## a-InGaZnO4 model prepared by cooling at 3 K/ps, O atom (bonded to 1 In, 1 Ga and 1 Zn; 3.92 Å from the defect) at interstitial H (charge -1; as a hydroxyl; nearest metals In at 2.5 Å, Zn at 2.6 Å, In at 2.6 Å, Ga at 2.8 Å and Zn at 2.8 Å)
LAK on r2SCAN geometries results
remark: such values missed their lab check; a learned potential made the glass; it may ionize in a larger cell; metals trap two of the electrons, and in HSE06 such forms are almost never as stable as charge +1
¹⁷O QCC (C_Q): 4.94 MHz